DFT results

[r²SCAN] Ag2Cu3Al2 [C2/m], (001) slab, 6.9 Å thick film: computed band gap Eg = 0.00 eV